DFT results

compound; space group; system; method; remark; net μ_spin per cell [μB]; largest local magnetic moment (spin contribution) [μB]
GeSiO4; Cmmm; Ag substituting for Si, 1 in 4; PBEsol+U; doubtful; 0.500; 0.168
GaAlP2; Cm; Ni substituting for Al (site 1 of 2), 12.5% Ni; DFT (PBE); doubtful: the moment doesn't fit the electron count, so bands are partly filled on this k-mesh; 2.247; 0.858
monoclinic O8ScTa2Y; P2, monoclinic; W substitutional on Ta (W_Ta) (site 1 of 2), 1 of 4 replaced; TPSS; -; 1; 0.744
trigonal Al6As5Sb; P3m1, trigonal; Ge substitutional on As (Ge_As) (site 2 of 5), doped with 5% germanium; DFT (PBEsol); doubtful: the moment doesn't fit the electron count, so bands are partly filled on this k-mesh; 0.556; 0.041
triclinic GaIn3P4; P1, triclinic; neutral vacant In site (Va_In) (site 2 of 3), calculated in a cell of 32 atoms; r²SCAN+D4; doubtful: the moment doesn't fit the electron count, so bands are partly filled on this k-mesh; 1.318; 0.227
Mn2PAsS6; -; neutral S vacancy (next to 1 P) in a sheet, 30-atom cell; DFT (PBE); -; 16; 3.278
trigonal HfSSe3Sn; P3m1, trigonal; Br substitutional on Se (Br_Se) (site 2 of 3), doped with 8.33% bromine; PBE+D3(BJ); doubtful; 0.332; 0.054
MoVS2Te2; P3m1; neutral Mo-on-V antisite, 24-atom cell; DFT (r2SCAN); -; 2.21; 0.755
Cs2SnBr3I3; Fmm2; Te substituting for Br (site 2 of 2), 1 in 12; r²SCAN+rVV10; -; 1; 0.414
LiNbO3-type lithium metatantalate; -; neutral Li-on-Ta antisite (Li_Ta), calculated in a cell of 40 atoms; optB88-vdW; -; 4; 0.863
trigonal AsGa3PSb; P3m1, trigonal; Sn substitutional on Sb (Sn_Sb), 1 of 4 replaced; HSEsol; doubtful; 0.012; 0.003
Zr4S2Se3Te3; P3m1; neutral Se vacancy (site 3 of 3), 48-atom cell; rVV10; doubtful; 0.231; 0.017